## AuRh₂Zr (space group P4/mmm, tetragonal)
r2SCAN results
energy of formation: -0.72 eV per atom